Calculated properties

CCHCHCHCC(ads) on TiSi(210) (Si-term., b < c < a) by RPBE//rev-vdW-DF2 (remark: the same calculation in rev-vdW-DF2 missed its lab check) -> formation energy relative to CH4(g) and H2(g) 9.43 eV
near-interface oxygen vacancy in a-Al2O3/a-InGa3Zn2O8, with the Fermi level at the a-InGa3Zn2O8 VBM and O2 molecules as reference state, 2.8 Å into a-InGa3Zn2O8 from interface 2, bonds to 3 gallium and 1 zinc by r2SCAN (remark: one site in one model; not checked against measurements) -> E_f (q = +1) 2.72 eV, E_f (q = 0) 4.33 eV
SiH3SiHSiH3 adsorbed on Si-terminated NbSi2(10-12) by r2SCAN+rVV10//rev-vdW-DF2 (remark: the same calculation in rev-vdW-DF2 missed its lab check; some starts fell apart, so it may be short-lived) -> formation energy relative to SiH4(g) and H2(g) -1.71 eV
one extra H2O molecule (intact or dissociated into two OH groups) in amorphous In-Ga-Zn-O (In:Ga:Zn = 3:2:1), at a site beside a void where it rests at charge 0 as two hydroxyls, with O bonded to Ga at 1.92 Å, In at 2.19 Å, In at 2.40 Å, and O bonded to In at 2.07 Å, In at 2.13 Å, Fermi level at the conduction band minimum, against water vapour by HSE06 (remark: a learned potential made the glass; not checked against measurements, and a related check on crystals missed; without dispersion; one site in one model) -> E_f (q = 0) -1.18 eV